First-principles data

Crystal  Space group  Case  Method  Result
Zr<sub>4</sub>TiIn<sub>5</sub>  P4/mmm, #123  (110) facet, 4.4 Å thick  r2SCAN  mean distance to the nearest neighbour 3.038 Å; distance between the film's outermost nuclei 2.272 Å; shortest distance between two atoms 2.839 Å
ZrAuGe2  P4/nmm  (100) surface, 13.6 Å film  PBEsol  mean distance to the nearest neighbour 2.687 Å; distance between the film's outermost nuclei 12.33 Å; shortest distance between two atoms 2.617 Å
TiCuAl  P-6m2, #187  (11-20) facet, 10.5 Å thick  r2SCAN  mean distance to the nearest neighbour 2.523 Å; distance between the film's outermost nuclei 8.664 Å; shortest distance between two atoms 2.363 Å
TiRh8  I4/mmm  (110) surface, 17.1 Å film  r2SCAN  mean distance to the nearest neighbour 2.650 Å; distance between the film's outermost nuclei 15.07 Å; shortest distance between two atoms 2.613 Å
Pt<sub>5</sub>Ni<sub>4</sub>  I4/mmm, #139  (110) facet, 17.0 Å thick  r2SCAN  mean distance to the nearest neighbour 2.605 Å; distance between the film's outermost nuclei 15.10 Å; shortest distance between two atoms 2.533 Å
Mg<sub>2</sub>Cd<sub>3</sub>Te<sub>5</sub>  Imm2, #44  (100) facet, 4.6 Å thick  HSE06  mean distance to the nearest neighbour 2.740 Å; distance between the film's outermost nuclei 2.797 Å; shortest distance between two atoms 2.723 Å
YPd2Sn  Fm-3m  (110) surface, 9.5 Å film  r2SCAN  mean distance to the nearest neighbour 2.804 Å; distance between the film's outermost nuclei 7.676 Å; shortest distance between two atoms 2.798 Å
PdIn  C2/m  (100) surface, 12.2 Å film  r2SCAN  mean distance to the nearest neighbour 2.723 Å; distance between the film's outermost nuclei 11.54 Å; shortest distance between two atoms 2.660 Å
TaSi<sub>2</sub>C<sub>3</sub>  Cmc2<sub>1</sub>, #36  (110) facet, 9.8 Å thick  r2SCAN  mean distance to the nearest neighbour 1.876 Å; distance between the film's outermost nuclei 8.307 Å; shortest distance between two atoms 1.790 Å
MgLa<sub>3</sub>Al<sub>2</sub>  P4/mmm, #123  (110) facet, 7.9 Å thick  r2SCAN  mean distance to the nearest neighbour 3.241 Å; distance between the film's outermost nuclei 5.953 Å; shortest distance between two atoms 3.161 Å
RhPtPd<sub>2</sub>Ga<sub>2</sub>  -  (110)-oriented film, ~7 Å thick, indexed on the ordered crystal's axes, outermost Ga replaced by Sn  PBEsol  mean distance to the nearest neighbour 2.524 Å; height between the outermost atoms 6.512 Å; distance from a replaced site to the nearest atom of the rest of the film 2.628 Å
CsRb<sub>4</sub>I<sub>5</sub>  Immm, #71  (001) facet, 13.0 Å thick  HSE06  mean distance to the nearest neighbour 3.647 Å; distance between the film's outermost nuclei 10.54 Å; shortest distance between two atoms 3.582 Å